Calculated properties

KTl2InBr4 (space group P2/m, #10) by MVS -> calculated band gap 1.98 eV